Simulation summary

Calculations on ordered Si0.5Sn0.5 in P63mc, no. 186 (at 4 GPa) with PET-MAD-S 1.6+D3(BJ) (machine-learned potential) yield a volume per atom of 25.5 Å^3/atom. With RPA@r2SCAN, we obtain for AlB2-type yttrium diboride an enthalpy of formation of -0.65 eV atom⁻¹. Calculations on Rb2NaLiTe2 in P-4m2 with DFT (PBEsol) yield a bulk elastic modulus of 19 GPa. With r2SCAN meta-GGA, we obtain for the V-Ag compound VAg in P4/nmm, no. 129 (using the TiAg cell parameters) a nearest-neighbor distance averaged over all atoms of 2.729 Å and a mean bond length between the V site and its 12 nearest neighbours of 2.816 Å. With DFT (PBEsol), we obtain for cobalt aluminum silicide (Co2AlSi2) in P-3m1, no. 164 (remark: without LO-TO splitting) a maximum zone-center phonon frequency (no LO-TO splitting) of 438 1/cm. Calculations on Sr2WAlO6 in Fm-3m with DFT-LDA yield an enthalpy of formation of -3.29 eV atom⁻¹. Calculations on Cu3SbS4 in P-43m, no. 215 ([111] axis strained uniaxially by -2.4%) with HSE06 hybrid DFT yield a strain-induced change in total energy of 3.792 meV/atom and a uniaxial stress (tension positive) of -2.544 GPa. Calculations on Mn2GaB6 in R-3m (on the lattice of Al2GaB6) with PBEsol+DMFT yield a largest long-lived d-shell local moment in the paramagnetic state of 2.772 μ_B and a max. d-shell μ_inst of 3.177 μ_B. With MS-PBEl, we obtain for ordered Mg0.25Zn0.5Cd0.25Te in Pm, no. 6 an enthalpy of formation of -0.55 eV atom⁻¹. Calculations on the W-Rh compound W2Rh in Fd-3m, no. 227 (using the Cr2Rh cell parameters) with PBEsol+SOC yield a calculated energy band gap of 0.00 eV. With PET-OMAD-S+D3(BJ) (machine-learned potential), we obtain for chalcopyrite silver selenogallate ([110] axis strained uniaxially by +0.8%) a lowest ω_opt(Γ) (< 0 if imaginary) of 13.00 1/cm. With HSE06 hybrid DFT, we obtain for Mg8Cu2AlZn in P422 an enthalpy of formation of -0.07 eV atom⁻¹.